Computed values

crystal & symmetry & case & functional & remark & result \\
\hline
Cs3TeH & Pm-3m & - & PBEsol & - & lowest optical phonon frequency at Γ (imaginary shown as negative) 27.58 cm^-1 \\
KMgAgTe$_{2}$ & I-4m2 & - & r2SCAN & - & lowest optical phonon frequency at Γ (imaginary shown as negative) 45.85 cm^-1; mean phonon thermal conductivity κ$_{ph}$ at a temperature of 300 K 0.642 W/m·K; phonon thermal conductivity κ$_{ph}$ in the plane normal to c at room temperature 0.736 W/m·K; phonon thermal conductivity along the c-axis at room temperature 0.452 W/m·K; directionally averaged lattice thermal conductivity at room temperature without isotope scattering 0.649 W/m·K \\
PdNiIn$_{3}$ & P3m1 & - & PET-OMat-S (machine-learned potential) & - & lowest optical phonon frequency at Γ (imaginary shown as negative) 88.05 cm^-1 \\
HfSn2PtS8 & C2/m & - & SevenNet-0 (machine-learned potential) & - & lowest optical phonon frequency at Γ (imaginary shown as negative) 46.96 cm^-1 \\
Zr$_{4}$GeSi & I422 & - & r2SCAN & - & lowest optical phonon frequency at Γ (imaginary shown as negative) 139.6 cm^-1 \\
Ti$_{2}$PtNiSi$_{2}$ & Pmn2$_{1}$ & - & MACE-MPA-0 (machine-learned potential) & - & lowest optical phonon frequency at Γ (imaginary shown as negative) 84.04 cm^-1 \\
O1-NiO2 & P-3m1 & +2.4% shear strain between [1-100] and [0001] & MACE-MPA-0+D3(BJ) (machine-learned potential) & doubtful: it relaxed to a cell whose proportions differ from the given one's by over 8% & lowest optical phonon frequency at Γ (imaginary shown as negative) 434.1 cm^-1 \\
LuScTa$_{2}$O$_{8}$ & I-4m2 & - & PBEsol & - & lowest optical phonon frequency at Γ (imaginary shown as negative) -30.77 cm^-1; average high-frequency dielectric constant 4.317; isotropically averaged refractive index n(λ → ∞) 2.078; linear birefringence (e-ray index minus o-ray index) 0.110 \\
Pt5Ge & C2/m & - & PBEsol & - & lowest optical phonon frequency at Γ (imaginary shown as negative) 54.78 cm^-1 \\
Rh2Sn3Pb & Fmm2 & at 3 GPa & PBEsol & - & lowest optical phonon frequency at Γ (imaginary shown as negative) 87.13 cm^-1 \\
Sc$_{4}$SiSe$_{3}$ & I4/mmm & -1% uniaxial strain along [100] & PBEsol & - & lowest optical phonon frequency at Γ (imaginary shown as negative) 94.68 cm^-1 \\
Ca$_{2}$LaNbO$_{6}$ & R3 & +2% biaxial strain in the (0001) plane & PBEsol & - & lowest optical phonon frequency at Γ (imaginary shown as negative) 131.5 cm^-1; average high-frequency dielectric constant 4.555; isotropically averaged refractive index n(λ → ∞) 2.134; linear birefringence (e-ray index minus o-ray index) -0.068 \\